bare GaAs (110) substrate, Xe atom (no bond to the surface) of reacted XeF2 (split into Xe (with no bond to the surface), F (on Ga) and F (on As)), areal coverage of 0.74 per square nanometer
functional: r²SCAN ΔSCF on r²SCAN+rVV10 geometries
remark: its lab check passed, but had no case like this; other products may be lower
binding energy Eb of the xenon 3d5/2 level with respect to the vacuum level of the surface without adsorbates (calibrated to one measured line): 675.17 eV

Ge(100)(2×1) with 0.5 ML OH and 0.5 ML H paired on each dimer, with OH confined to one side of the row, Xe atom (no bond to the surface) of reacted XeF2 (split into Xe (with no bond to the surface) and 2 × F (on Ge)), areal coverage of 0.78 per square nanometer
functional: HSE06 ΔSCF on r²SCAN+rVV10 geometries
remark: its lab check passed, but had no case like this; other products may be lower
binding energy Eb of the xenon 3d5/2 level with respect to the vacuum level of the surface without adsorbates (calibrated to one measured line): 675.09 eV

hydroxylated anatase TiO₂(001) at a terminal OH coverage of 4.7 nm⁻², Xe atom (no bond to the surface) of reacted XeF2 (split into Xe (with no bond to the surface) and 2 × F (on Ti)), areal coverage of 0.78 per square nanometer
functional: PBEsol ΔSCF on r²SCAN+rVV10 geometries
remark: its lab check passed, but had no case like this; the real surface's full reconstruction is left out; other products may be lower
binding energy Eb of the xenon 3d5/2 level with respect to the vacuum level of the surface without adsorbates (calibrated to one measured line): 675.07 eV